Simulation summary

bond-breaking step that turns adsorbed CH3CCC(CH3)O into adsorbed CH3CCCCH3 plus oxygen adatom on Al/Ni-terminated NiAl(110) by optB88-vdW//rev-vdW-DF2 (remark: the same calculation in rev-vdW-DF2 missed its lab check) -> intrinsic activation energy of the surface step, from the adsorbed reactant 0.83 eV, transition-state energy relative to the gas-phase reactant -1.80 eV
the reaction NbH3Cp2* → NbH3(cyclo[CCHCHCHCH])(Cp)* + H* on Si-terminated NbSi2(10-12) by rev-vdW-DF2 (remark: this method missed its lab check; the barrier may be far too high, as the path may not begin at the reactant's lowest pose) -> intrinsic activation energy of the surface step, from the adsorbed reactant 0.33 eV, transition-state energy relative to the gas-phase reactant -1.18 eV
dissociation of adsorbed cyclo[CH(O)CHCHCHCH] into adsorbed Cp and O on Mo(321) by rev-vdW-DF2 (remark: this method missed its lab check) -> intrinsic activation energy of the surface step, from the adsorbed reactant 0.25 eV
cyclo[C(CHC)CHCHCHCH]* → CHCHC(CHC)CHCH* on Co(0001) by r2SCAN+rVV10//rev-vdW-DF2 (remark: the same calculation in rev-vdW-DF2 missed its lab check; its magnetic state may differ from rev-vdW-DF2's) -> intrinsic activation energy of the surface step, from the adsorbed reactant 0.90 eV
chlorine transfer from adsorbed Al(CH3CH(CH2)CH3)Cl to the Al-terminated Al3Ti(110) surface leaving adsorbed Al(CH3CH(CH2)CH3) by RPBE//rev-vdW-DF2 -> intrinsic activation energy of the surface step, from the adsorbed reactant 0.24 eV
dissociation of adsorbed CHCO into adsorbed CHC and O on Rh(111) by optB88-vdW//rev-vdW-DF2 (remark: the same calculation in rev-vdW-DF2 missed its lab check) -> intrinsic activation energy of the surface step, from the adsorbed reactant 1.88 eV
dissociation of adsorbed NHN into adsorbed N2 and H on Ir(211) by optB88-vdW//rev-vdW-DF2 (remark: the same calculation in rev-vdW-DF2 missed its lab check) -> intrinsic activation energy of the surface step, from the adsorbed reactant 0.89 eV
SiHOC(CH3)(CHC(CH3)(O))* → SiH* + acac* on Ru(0001), acac: acetylacetonate by rev-vdW-DF2 (remark: this method missed its lab check) -> intrinsic activation energy of the surface step, from the adsorbed reactant 0.42 eV
CH3OH(a) → CH3(a) + OH(a) on the tungsten (110) surface by r2SCAN+rVV10//rev-vdW-DF2 (remark: the same calculation in rev-vdW-DF2 missed its lab check; a structure isn't fully relaxed) -> intrinsic activation energy of the surface step, from the adsorbed reactant 0.99 eV, transition-state energy relative to the gas-phase reactant -0.06 eV
the reaction Ti(NH2)I2* → TiI2* + NH2* on N/Ti-terminated TiN(100) by rev-vdW-DF2 (remark: this method missed its lab check) -> intrinsic activation energy of the surface step, from the adsorbed reactant 1.40 eV
the reaction NH3* → NH2* + H* on Ni/Si-terminated NiSi(111) by r2SCAN+rVV10//rev-vdW-DF2 (remark: the same calculation in rev-vdW-DF2 missed its lab check) -> intrinsic activation energy of the surface step, from the adsorbed reactant 0.78 eV, transition-state energy relative to the gas-phase reactant -0.61 eV
the reaction SiClCH3* → SiCH3* + Cl* on Si-terminated CoSi2(111) by rev-vdW-DF2 (remark: this method missed its lab check) -> intrinsic activation energy of the surface step, from the adsorbed reactant 0.71 eV